DFT results

1. CsRbIrCl4Br2 (No. 119), (001) biaxial strain, ε_∥ = +3.6%, ε_⊥ = 0: r²SCAN average nearest-neighbor distance 2.674 Å, smallest first-neighbour distance of bromine 2.469 Å, longest Br–neighbour distance in the first coordination sphere 2.469 Å
2. Ba2IrPdO6 (Fm-3m): PBEsol average nearest-neighbor distance 2.158 Å
3. L12 TiRh3, shear strain of +3.6% between the [110] and [001] directions: r²SCAN average nearest-neighbor distance 2.670 Å, smallest first-neighbour distance of rhodium 2.670 Å, longest Rh–neighbour distance in the first coordination sphere 2.739 Å
4. UAs2 (No. 62), (100) biaxial strain, ε_∥ = +3.6%, ε_⊥ = 0: PBEsol average nearest-neighbor distance 2.824 Å, smallest first-neighbour distance of arsenic 2.639 Å, longest As–neighbour distance in the first coordination sphere 3.168 Å
5. Ti2NbSb (No. 40), (001) biaxial strain, ε_∥ = -2.25%, ε_⊥ = 0: r²SCAN average nearest-neighbor distance 2.644 Å, smallest first-neighbour distance of titanium 2.559 Å, longest Ti–neighbour distance in the first coordination sphere 3.321 Å
6. ordered TiSe1.5Te0.5 (No. 187), at the lattice parameters of Mo2Se3Te: rev-vdW-DF2 average nearest-neighbor distance 2.598 Å, Ti-site bond length averaged over the 6 nearest neighbours 2.600 Å
7. MgTiF6 (No. 163), +3% [0001] uniaxial strain, lateral dimensions fixed: HSE06 average nearest-neighbor distance 1.892 Å, smallest first-neighbour distance of magnesium 2.014 Å, longest Mg–neighbour distance in the first coordination sphere 2.014 Å
8. YFeCd5 (No. 123), at the lattice parameters of YFeIn5: PBEsol average nearest-neighbor distance 2.843 Å, mean radius of the first coordination shell around the cadmium site 3.109 Å